Relaxed structures from a DFT study of EtOH adsorbed on bare β-Si3N4(10-10)

They can include metastable forms and reference structures, such as a clean host or a free molecule. Learned potentials proposed many of the starting structures, and made any amorphous part.

A slab (C2H18N48OSi36), relaxed in r2SCAN+rVV10 with the first 48 atoms held:
105
Lattice="11.5584 0 0 -1.5723 11.451 0 0 0 27" pbc="T T F"
H 10.957 0.417 5
H 8.768 2.325 5
H 6.58 4.234 5
H 4.391 6.143 5
H 2.203 8.051 5
H 0.014 9.96 5
H 4.838 0.961 6.159
H 2.649 2.869 6.159
H 0.461 4.778 6.159
H 9.831 6.686 6.159
H 7.642 8.595 6.159
H 5.454 10.504 6.159
Si 10.872 0.317 6.477
Si 8.683 2.225 6.477
Si 6.495 4.134 6.477
Si 4.306 6.042 6.477
Si 2.118 7.951 6.477
Si -0.071 9.859 6.477
N 5.232 0.477 6.955
N 9.247 0.663 6.975
N 3.044 2.386 6.955
N 7.058 2.571 6.975
N 0.855 4.294 6.955
N 4.87 4.48 6.975
N 10.225 6.203 6.955
N 2.681 6.388 6.975
N 8.037 8.111 6.955
N 0.493 8.297 6.975
N 5.848 10.02 6.955
N 9.863 10.205 6.975
N 0.355 1.511 7.179
N 9.725 3.42 7.179
N 7.536 5.328 7.179
N 5.348 7.237 7.179
N 3.159 9.145 7.179
N 0.971 11.054 7.179
Si 1.998 1.187 7.629
Si -0.191 3.095 7.629
Si 9.18 5.003 7.629
Si 6.991 6.912 7.629
Si 4.803 8.82 7.629
Si 2.614 10.729 7.629
Si 6.138 1.516 7.997
Si 3.95 3.425 7.997
Si 1.761 5.333 7.997
Si -0.427 7.242 7.997
Si 8.943 9.15 7.997
Si 6.754 11.059 7.997
N 7.25 0.605 8.904
N 5.082 2.508 8.903
N 2.876 4.423 8.906
N 0.713 6.334 8.905
N 10.063 8.249 8.905
N 7.889 10.147 8.904
N 9.362 5.185 9.341
N 2.148 1.335 9.363
N 4.956 8.969 9.363
N -0.219 3.042 9.469
N 6.968 6.862 9.468
N 2.591 10.68 9.473
Si 3.391 0.634 10.4
Si 1.274 2.473 10.399
Si 10.54 4.44 10.394
Si 8.456 6.256 10.395
Si 6.198 8.257 10.399
Si 4.09 10.107 10.401
Si 7.401 0.761 10.646
Si 5.219 2.664 10.648
Si 0.814 6.475 10.649
Si 7.995 10.305 10.649
Si 3.034 4.549 10.652
Si 10.203 8.364 10.65
Si 10.262 1.844 10.801
Si 5.915 5.627 10.819
Si 1.517 9.454 10.823
N 9.162 0.573 10.868
N 4.791 4.38 10.87
N 0.408 8.196 10.876
N 6.915 2.404 11.033
N 2.533 6.213 11.014
N 9.713 10.031 11.013
N 9.576 3.284 11.345
N 7.441 5.144 11.344
Si 3.601 7.418 11.28
Si -0.784 11.242 11.276
N 0.238 1.345 11.351
N 4.26 1.572 11.378
N 2.08 3.461 11.384
N -0.13 5.373 11.376
N 5.216 7.085 11.354
N 9.257 7.265 11.376
N 3.055 8.976 11.358
N 7.062 9.2 11.381
N 0.834 10.911 11.359
N 4.896 11.1 11.381
Si 7.941 3.567 11.631
H 9.673 5.385 13.261
O 7.771 3.33 13.412
H 7.362 2.475 13.621
H 9.706 3.059 14.158
C 9.186 5.162 14.214
H 8.302 5.789 14.323
C 8.861 3.709 14.383
H 9.898 5.425 14.999
H 8.434 3.472 15.356

A slab (C2H18N48OSi36), relaxed in r2SCAN+rVV10 with the first 48 atoms held:
105
Lattice="11.5584 0 0 -1.5723 11.451 0 0 0 27" pbc="T T F"
H 10.957 0.417 5
H 8.768 2.325 5
H 6.58 4.234 5
H 4.391 6.143 5
H 2.203 8.051 5
H 0.014 9.96 5
H 4.838 0.961 6.159
H 2.649 2.869 6.159
H 0.461 4.778 6.159
H 9.831 6.686 6.159
H 7.642 8.595 6.159
H 5.454 10.504 6.159
Si 10.872 0.317 6.477
Si 8.683 2.225 6.477
Si 6.495 4.134 6.477
Si 4.306 6.042 6.477
Si 2.118 7.951 6.477
Si -0.071 9.859 6.477
N 5.232 0.477 6.955
N 9.247 0.663 6.975
N 3.044 2.386 6.955
N 7.058 2.571 6.975
N 0.855 4.294 6.955
N 4.87 4.48 6.975
N 10.225 6.203 6.955
N 2.681 6.388 6.975
N 8.037 8.111 6.955
N 0.493 8.297 6.975
N 5.848 10.02 6.955
N 9.863 10.205 6.975
N 0.355 1.511 7.179
N 9.725 3.42 7.179
N 7.536 5.328 7.179
N 5.348 7.237 7.179
N 3.159 9.145 7.179
N 0.971 11.054 7.179
Si 1.998 1.187 7.629
Si -0.191 3.095 7.629
Si 9.18 5.003 7.629
Si 6.991 6.912 7.629
Si 4.803 8.82 7.629
Si 2.614 10.729 7.629
Si 6.138 1.516 7.997
Si 3.95 3.425 7.997
Si 1.761 5.333 7.997
Si -0.427 7.242 7.997
Si 8.943 9.15 7.997
Si 6.754 11.059 7.997
N 7.246 0.599 8.899
N 5.076 2.504 8.897
N 2.876 4.423 8.905
N 0.716 6.338 8.902
N 10.065 8.252 8.903
N 7.888 10.147 8.902
N 9.36 5.182 9.345
N 2.152 1.339 9.366
N 4.96 8.972 9.365
N -0.223 3.041 9.476
N 6.968 6.858 9.475
N 2.596 10.685 9.476
Si 3.398 0.642 10.404
Si 1.276 2.477 10.403
Si 10.54 4.446 10.406
Si 8.462 6.253 10.405
Si 6.204 8.261 10.404
Si 4.096 10.114 10.403
Si 7.406 0.768 10.633
Si 5.224 2.674 10.633
Si 3.039 4.556 10.65
Si 0.82 6.481 10.646
Si 10.207 8.368 10.648
Si 8.002 10.311 10.644
Si 10.268 1.854 10.809
Si 5.925 5.634 10.822
Si 1.523 9.461 10.825
N 9.167 0.581 10.859
N 4.798 4.387 10.862
N 0.414 8.204 10.87
N 6.923 2.415 10.989
N 2.541 6.22 11.007
N 9.72 10.039 11.007
Si 3.608 7.424 11.279
Si -0.778 11.248 11.276
N 0.243 1.35 11.358
N 4.277 1.579 11.38
N 9.58 3.29 11.368
N 2.093 3.462 11.384
N 7.445 5.143 11.36
N -0.117 5.376 11.373
N 5.223 7.091 11.362
N 9.257 7.275 11.374
N 3.062 8.984 11.362
N 7.061 9.215 11.382
N 0.842 10.919 11.364
N 4.9 11.114 11.382
Si 7.937 3.558 11.636
H 6.168 1.943 13.326
O 7.747 3.278 13.411
H 8.214 0.54 13.461
H 8.511 3.529 13.949
C 6.942 2.175 14.056
C 7.813 0.996 14.367
H 7.191 0.239 14.846
H 6.507 2.647 14.935
H 8.625 1.253 15.051

A slab (C2H18N48OSi36), relaxed in r2SCAN+rVV10 with the first 48 atoms held:
105
Lattice="11.5584 0 0 -1.5723 11.451 0 0 0 27" pbc="T T F"
H 10.957 0.417 5
H 8.768 2.325 5
H 6.58 4.234 5
H 4.391 6.143 5
H 2.203 8.051 5
H 0.014 9.96 5
H 4.838 0.961 6.159
H 2.649 2.869 6.159
H 0.461 4.778 6.159
H 9.831 6.686 6.159
H 7.642 8.595 6.159
H 5.454 10.504 6.159
Si 10.872 0.317 6.477
Si 8.683 2.225 6.477
Si 6.495 4.134 6.477
Si 4.306 6.042 6.477
Si 2.118 7.951 6.477
Si -0.071 9.859 6.477
N 5.232 0.477 6.955
N 9.247 0.663 6.975
N 3.044 2.386 6.955
N 7.058 2.571 6.975
N 0.855 4.294 6.955
N 4.87 4.48 6.975
N 10.225 6.203 6.955
N 2.681 6.388 6.975
N 8.037 8.111 6.955
N 0.493 8.297 6.975
N 5.848 10.02 6.955
N 9.863 10.205 6.975
N 0.355 1.511 7.179
N 9.725 3.42 7.179
N 7.536 5.328 7.179
N 5.348 7.237 7.179
N 3.159 9.145 7.179
N 0.971 11.054 7.179
Si 1.998 1.187 7.629
Si -0.191 3.095 7.629
Si 9.18 5.003 7.629
Si 6.991 6.912 7.629
Si 4.803 8.82 7.629
Si 2.614 10.729 7.629
Si 6.138 1.516 7.997
Si 3.95 3.425 7.997
Si 1.761 5.333 7.997
Si -0.427 7.242 7.997
Si 8.943 9.15 7.997
Si 6.754 11.059 7.997
N 7.251 0.609 8.91
N 5.085 2.51 8.905
N 2.877 4.424 8.907
N 0.713 6.334 8.907
N 10.06 8.246 8.909
N 7.887 10.145 8.906
N 9.368 5.189 9.336
N 2.148 1.333 9.361
N 4.953 8.967 9.361
N -0.211 3.046 9.462
N 6.963 6.862 9.462
N 2.588 10.678 9.471
Si 3.387 0.629 10.399
Si 1.271 2.47 10.395
Si 10.544 4.435 10.386
Si 8.456 6.253 10.385
Si 6.193 8.256 10.396
Si 4.082 10.103 10.397
Si 7.395 0.755 10.663
Si 5.216 2.66 10.654
Si 3.03 4.544 10.652
Si 0.809 6.468 10.653
Si 10.196 8.357 10.656
Si 7.991 10.299 10.652
Si 10.255 1.832 10.81
Si 5.911 5.626 10.788
Si 1.51 9.446 10.826
N 9.157 0.563 10.875
N 4.787 4.377 10.872
N 0.4 8.189 10.883
N 2.528 6.206 11.019
N 9.708 10.024 11.02
N 6.908 2.398 11.068
N 0.236 1.339 11.345
N 9.573 3.28 11.323
N 7.433 5.134 11.309
N 5.213 7.078 11.345
Si 3.597 7.411 11.276
Si -0.789 11.235 11.279
N 4.253 1.568 11.377
N 2.076 3.456 11.384
N -0.138 5.367 11.379
N 9.246 7.257 11.382
N 3.049 8.968 11.352
N 7.061 9.189 11.383
N 0.829 10.906 11.356
N 4.889 11.087 11.382
Si 7.945 3.564 11.627
O 7.951 3.487 13.427
H 9.652 4.655 13.489
H 7.821 6.306 13.624
H 7.096 3.356 13.862
C 8.82 4.478 14.172
C 8.066 5.728 14.514
H 9.165 3.918 15.039
H 7.166 5.516 15.097
H 8.72 6.345 15.134

A slab (C2H18N48OSi36), relaxed in r2SCAN+rVV10 with the first 48 atoms held:
105
Lattice="11.5584 0 0 -1.5723 11.451 0 0 0 27" pbc="T T F"
H 10.957 0.417 5
H 8.768 2.325 5
H 6.58 4.234 5
H 4.391 6.143 5
H 2.203 8.051 5
H 0.014 9.96 5
H 4.838 0.961 6.159
H 2.649 2.869 6.159
H 0.461 4.778 6.159
H 9.831 6.686 6.159
H 7.642 8.595 6.159
H 5.454 10.504 6.159
Si 10.872 0.317 6.477
Si 8.683 2.225 6.477
Si 6.495 4.134 6.477
Si 4.306 6.042 6.477
Si 2.118 7.951 6.477
Si -0.071 9.859 6.477
N 5.232 0.477 6.955
N 9.247 0.663 6.975
N 3.044 2.386 6.955
N 7.058 2.571 6.975
N 0.855 4.294 6.955
N 4.87 4.48 6.975
N 10.225 6.203 6.955
N 2.681 6.388 6.975
N 8.037 8.111 6.955
N 0.493 8.297 6.975
N 5.848 10.02 6.955
N 9.863 10.205 6.975
N 0.355 1.511 7.179
N 9.725 3.42 7.179
N 7.536 5.328 7.179
N 5.348 7.237 7.179
N 3.159 9.145 7.179
N 0.971 11.054 7.179
Si 1.998 1.187 7.629
Si -0.191 3.095 7.629
Si 9.18 5.003 7.629
Si 6.991 6.912 7.629
Si 4.803 8.82 7.629
Si 2.614 10.729 7.629
Si 6.138 1.516 7.997
Si 3.95 3.425 7.997
Si 1.761 5.333 7.997
Si -0.427 7.242 7.997
Si 8.943 9.15 7.997
Si 6.754 11.059 7.997
N 7.279 0.608 8.907
N 5.067 2.521 8.909
N 2.894 4.419 8.906
N 0.686 6.334 8.91
N 10.078 8.236 8.905
N 7.87 10.149 8.906
N 2.802 10.915 9.336
N -0.04 3.241 9.361
N 7.141 7.059 9.361
N 1.97 1.136 9.463
N 9.153 4.952 9.471
N 4.783 8.771 9.462
Si 3.463 0.527 10.385
Si 1.2 2.531 10.396
Si 10.648 4.377 10.397
Si 8.38 6.354 10.399
Si 6.265 8.195 10.395
Si 3.978 10.161 10.386
Si 7.374 0.743 10.654
Si 5.202 2.632 10.656
Si 2.998 4.574 10.652
Si 0.83 6.48 10.662
Si 10.209 8.385 10.653
Si 8.023 10.269 10.652
Si 8.075 3.721 10.826
Si 3.69 7.557 10.809
Si -0.654 11.351 10.789
N 6.965 2.463 10.883
N 2.592 6.289 10.875
N 9.78 10.103 10.872
N 9.094 0.481 11.018
N 4.715 4.298 11.02
N 0.342 8.123 11.066
N 0.22 1.353 11.346
Si 10.162 1.686 11.276
Si 5.777 5.51 11.279
N 5.229 7.065 11.345
N 3.008 9.005 11.323
N 0.868 10.86 11.31
N 4.253 1.532 11.382
N 9.615 3.243 11.353
N 2.068 3.464 11.383
N 7.395 5.181 11.357
N -0.104 5.362 11.382
N 9.247 7.294 11.377
N 7.069 9.181 11.384
N 4.855 11.093 11.379
Si 1.38 9.289 11.626
O 1.385 9.203 13.426
H 3.105 10.338 13.505
H 2.874 0.572 13.622
H 0.529 9.073 13.858
C 2.264 10.177 14.181
C 1.529 11.442 14.514
H 3.762 0.597 15.138
H 2.59 9.611 15.051
H 0.621 11.248 15.09

A slab (H12N48Si36), relaxed in r2SCAN+rVV10 with the first 48 atoms held:
96
Lattice="11.5584 0 0 -1.5723 11.451 0 0 0 23" pbc="T T F"
H 10.957 0.417 5
H 8.768 2.325 5
H 6.58 4.234 5
H 4.391 6.143 5
H 2.203 8.051 5
H 0.014 9.96 5
H 4.838 0.961 6.159
H 2.649 2.869 6.159
H 0.461 4.778 6.159
H 9.831 6.686 6.159
H 7.642 8.595 6.159
H 5.454 10.504 6.159
Si 10.872 0.317 6.477
Si 8.683 2.225 6.477
Si 6.495 4.134 6.477
Si 4.306 6.042 6.477
Si 2.118 7.951 6.477
Si -0.071 9.859 6.477
N 5.232 0.477 6.955
N 9.247 0.663 6.975
N 3.044 2.386 6.955
N 7.058 2.571 6.975
N 0.855 4.294 6.955
N 4.87 4.48 6.975
N 10.225 6.203 6.955
N 2.681 6.388 6.975
N 8.037 8.111 6.955
N 0.493 8.297 6.975
N 5.848 10.02 6.955
N 9.863 10.205 6.975
N 0.355 1.511 7.179
N 9.725 3.42 7.179
N 7.536 5.328 7.179
N 5.348 7.237 7.179
N 3.159 9.145 7.179
N 0.971 11.054 7.179
Si 1.998 1.187 7.629
Si -0.191 3.095 7.629
Si 9.18 5.003 7.629
Si 6.991 6.912 7.629
Si 4.803 8.82 7.629
Si 2.614 10.729 7.629
Si 6.138 1.516 7.997
Si 3.95 3.425 7.997
Si 1.761 5.333 7.997
Si -0.427 7.242 7.997
Si 8.943 9.15 7.997
Si 6.754 11.059 7.997
N 7.255 0.61 8.905
N 5.086 2.514 8.902
N 2.878 4.426 8.904
N 0.709 6.33 8.902
N 10.059 8.243 8.905
N 7.891 10.148 8.902
N 2.151 1.337 9.36
N 9.332 5.152 9.361
N 4.956 8.97 9.36
N -0.217 3.044 9.471
N 6.965 6.86 9.471
N 2.589 10.678 9.471
Si 3.388 0.63 10.399
Si 1.278 2.47 10.399
Si 10.569 4.446 10.4
Si 8.46 6.286 10.399
Si 6.192 8.262 10.399
Si 4.085 10.104 10.398
Si 5.198 2.666 10.649
Si 0.821 6.483 10.649
Si 8.002 10.3 10.648
Si 7.406 0.738 10.652
Si 3.029 4.554 10.651
Si 10.21 8.371 10.651
Si 10.272 1.823 10.83
Si 5.895 5.639 10.83
Si 1.519 9.457 10.827
N 9.165 0.567 10.866
N 4.788 4.383 10.866
N 0.412 8.201 10.865
N 6.914 2.402 11.011
N 2.537 6.218 11.01
N 9.718 10.035 11.01
Si 7.974 3.604 11.31
Si 3.596 7.421 11.308
Si -0.781 11.238 11.308
N 0.25 1.344 11.359
N 4.259 1.565 11.376
N 9.591 3.278 11.364
N 2.083 3.461 11.379
N 7.431 5.161 11.361
N -0.117 5.382 11.376
N 5.213 7.095 11.362
N 9.265 7.277 11.379
N 3.054 8.978 11.359
N 7.064 9.199 11.375
N 0.837 10.912 11.361
N 4.888 11.094 11.379
